a shorted capacitor of polar (Pca21) Hf0.5Zr0.5O2 (111) between Pt(111) electrodes, 6 cation planes thick, ordered alloy, fcc Pt strained to fit the film, abrupt single-domain model, polarization counted from cubic fluorite, polarized from bottom to top, with one O vacancy just above cation plane 4 from the bottom (by its place in the cubic fluorite), on a site that is threefold in the bulk, one per 45 Å², neutral cell; RPBE on r2SCAN+rVV10 geometries (remark: not checked against measurements; an electrode reconstructed; includes a local reversal of the film's polarization; the defect may be spread over several sites; includes a change in the film far from the defect; includes a slide or shear of the stack; includes the electrode's rearranging); E_f(vacancy) (vs. O₂ at 0 K, uncorrected) 3.46 eV
short-circuited CoSi₂(111)/Al₀.₆₇Sc₀.₃₃N(0001)/CoSi₂(111) capacitor with a wurtzite film and Si-terminated electrodes, 8 cation planes thick, ordered alloy with zigzag chains of the rarer cation, fluorite-type CoSi2 strained to fit the film, abrupt single-domain model, polarized from bottom to top, with one N vacancy in the outermost layer at the top interface, one per 83 Å², neutral cell; PBEsol with a finer k-mesh on r2SCAN+rVV10 geometries (remark: not checked against measurements; an electrode reconstructed); E_f(vacancy) (vs. N₂ at 0 K, uncorrected) 3.33 eV
a shorted capacitor of wurtzite AlN (0001) between W(110) electrodes, 8 cation planes thick, bcc W strained to fit the film, abrupt single-domain model, polarized from bottom to top, with one N vacancy in the layer of cation plane 7 from the bottom, one per 42 Å², neutral cell; RPBE on r2SCAN+rVV10 geometries (remark: not checked against measurements); E_f(vacancy) (vs. N₂ at 0 K, uncorrected) 4.09 eV
a shorted capacitor of wurtzite AlN (0001) between Al(111) electrodes, 8 cation planes thick, fcc Al strained to fit the film, abrupt single-domain model, polarized from bottom to top, with one N vacancy in the outermost layer at the top interface, one per 58 Å², neutral cell; RPBE on r2SCAN+rVV10 geometries (remark: not checked against measurements; an electrode reconstructed); E_f(vacancy) (vs. N₂ at 0 K, uncorrected) 3.36 eV
a shorted capacitor of wurtzite Al0.67Sc0.33N (0001) between Al(111) electrodes, 8 cation planes thick, ordered alloy with zigzag chains of the rarer cation, fcc Al strained to fit the film, abrupt single-domain model, polarized from bottom to top, with one N vacancy in the layer of cation plane 6 from the bottom, one per 55 Å², neutral cell; r2SCAN+rVV10 (remark: not checked against measurements; an electrode reconstructed); E_f(vacancy) (vs. N₂ at 0 K, uncorrected) 4.90 eV; net electrons gained by the bottom electrode's host atoms from the defect (QTAIM) 0.19; defect-induced change in total Bader electron population of the top electrode's host atoms 0.12